Calculated properties

With HSE06 on r²SCAN geometries, we obtain for an In atom (neighbours O at 2.05, 2.09 and 2.14 Å; nearest metal Zn at 3.03 Å; 3.3 Å from the defect) with the most spin in its sphere at an O vacancy holding one H (charge 0; as H on metal; the missing O was bonded to 2 In and 2 Zn; nearest metals Zn at 1.8 Å, Zn at 2.0 Å, Ga at 3.3 Å, In at 3.3 Å and In at 3.4 Å) in InGaZnO4 in a low-density amorphous state at 5.24 g/cm³ (remark: a learned potential made the glass; it may ionize in a larger cell; this form is never the stable one in HSE06) a s-projected atomic spin population (PAW sphere) of 0.193 electrons, a p contribution to the atom's net spin in its projector augmented-wave (PAW) sphere of 0.064 electrons and a n_d↑ − n_d↓ in the atom's PAW sphere of 0.011 electrons.
Calculations on a Ga atom (neighbours O at 1.84, 1.85, 1.89 and 1.91 Å; nearest metal Ga at 3.01 Å; 4.41 Å from the defect) at an O vacancy with one H 2.5 Å away (charge 0; as H on metal; the missing O was bonded to 3 Ga; the metals nearest to the vacant site are Ga at 1.8 Å, Ga at 1.8 Å, Ga at 2.5 Å, Ga at 3.1 Å and Ga at 3.4 Å) in non-crystalline Ga2O3 with HSE06 on r²SCAN geometries (remark: a learned potential made the glass; this form is never the stable one in HSE06) yield a s-projected atomic spin population (PAW sphere) of 0.005 electrons, a p contribution to the atom's net spin in its projector augmented-wave (PAW) sphere of 0.005 electrons and a n_d↑ − n_d↓ in the atom's PAW sphere of 0.001 electrons.
With HSE06 on r²SCAN geometries, we obtain for an O atom (neighbours Ga at 1.80 Å (which has 3 O), Ga at 1.84 Å (4 O), Zn at 2.00 Å (4 O); 2.81 Å from the defect) at an O vacancy (charge +1; the missing O was bonded to 2 Ga and 1 Zn; nearest metals Ga at 1.7 Å, Ga at 1.7 Å, Zn at 2.1 Å, Zn at 3.6 Å and Zn at 3.8 Å) in a-GaZnO (Ga:Zn = 2:1) (remark: a learned potential made the glass; this form is never the stable one in HSE06) a s-projected atomic spin population (PAW sphere) of 0.004 electrons and a p contribution to the atom's net spin in its projector augmented-wave (PAW) sphere of 0.044 electrons.
With HSE06 on r²SCAN geometries, we obtain for an In atom (neighbours O at 2.06, 2.13, 2.14, 2.19, 2.26 and 2.53 Å; nearest metal Ga at 3.07 Å; 4.97 Å from the defect) at an O vacancy with one H 4.0 Å away (charge 0; as H on metal; the missing O was bonded to 2 In and 2 Ga; the metals nearest to the vacant site are In at 1.7 Å, Zn at 1.8 Å, Ga at 2.2 Å, Ga at 3.2 Å and Ga at 3.6 Å) in amorphous In-Ga-Zn oxide (In:Ga:Zn = 2:3:1) (remark: a learned potential made the glass; it may ionize in a larger cell; this form is never the stable one in HSE06) a s-projected atomic spin population (PAW sphere) of 0.003 electrons, a p contribution to the atom's net spin in its projector augmented-wave (PAW) sphere of 0.001 electrons and a n_d↑ − n_d↓ in the atom's PAW sphere of 0.000 electrons.